Simulation summary

Calculations on the reaction O-[C2H6ClSi]* + MoO2Cl2 → O-MoOCl2(O[C2H6ClSi])* at a full inhibitor layer of dichlorodimethylsilane (bound by SiMe2Cl2 + H* → SiC2H6Cl* + HCl; 2.8 per nm²), less one molecule per cell, on amorphous SiO₂ with 4.1 OH/nm² (surface cell area 1.45 nm²) with r2SCAN+rVV10 (remark: an unconfirmed saddle; one patch of a glass that a learned potential made; the slab has a lower form) yield a transition-state Bader charge of the reacting Si atom of 3.04 e and a transition-state Bader charge of the reacting Mo atom of 2.55 e.